* HfCo4Al5 in P4/mmm: DFT-PBEsol density of states N(E) averaged over approximately E_F ± 0.2 eV 0.437 states/eV per atom
* Hf4Ni3 in P6/mmm, at the lattice parameters of Ta4Ni3: r2SCAN+rVV10 density of states N(E) averaged over approximately E_F ± 0.2 eV 0.597 states/eV per atom
* SrIn4As2 in C2/m: WC density of states N(E) averaged over approximately E_F ± 0.2 eV 0.385 states/eV per atom
* MoTlOF2 in P4/mmm: DFT (LDA) density of states N(E) averaged over approximately E_F ± 0.2 eV 0.610 states/eV per atom
* Mo2Al3 in I4/mmm, +1.2% equibiaxial strain in (001): OFR2 density of states N(E) averaged over approximately E_F ± 0.2 eV 0.497 states/eV per atom, E_strained − E_unstrained 2.865 meV atom⁻¹, average of the two in-plane principal stresses (tension taken as positive) 2.605 GPa
* WAs2 in C2/m, +2.4% equibiaxial strain in (100): SCAN density of states N(E) averaged over approximately E_F ± 0.2 eV 0.295 states/eV per atom, E_strained − E_unstrained 17.23 meV atom⁻¹, average of the two in-plane principal stresses (tension taken as positive) 6.863 GPa
* Ti3Nb3Ge2Si in P-62m: DFT (LDA) density of states N(E) averaged over approximately E_F ± 0.2 eV 0.806 states/eV per atom
* Ba4SiF4 in C2/m: DFT-PBEsol density of states N(E) averaged over approximately E_F ± 0.2 eV 0.298 states/eV per atom
* Mg3La4Ge in P4/mmm: DFT-PBEsol density of states N(E) averaged over approximately E_F ± 0.2 eV 0.946 states/eV per atom
* Sc5Ag4Al in P4/mmm, +0.75% equibiaxial strain in (100): DFT-r2SCAN density of states N(E) averaged over approximately E_F ± 0.2 eV 0.651 states/eV per atom, E_strained − E_unstrained 0.474 meV atom⁻¹, average of the two in-plane principal stresses (tension taken as positive) 0.610 GPa
* Co2Pb3 in P-3m1: GAM (remark: doubtful: it relaxed to a cell whose proportions differ from the given one's by over 8%) density of states N(E) averaged over approximately E_F ± 0.2 eV 1.443 states/eV per atom, electron spin polarization in an energy window around E_F -62.95 %, maximum spin magnetic moment on a single atom 1.478 μB
* FeCo2Zn in Fm-3m: WC density of states N(E) averaged over approximately E_F ± 0.2 eV 0.765 states/eV per atom, average band velocity magnitude at E_F 2.578 10⁵ m/s, electron spin polarization in an energy window around E_F -49.38 %, maximum spin magnetic moment on a single atom 2.675 μB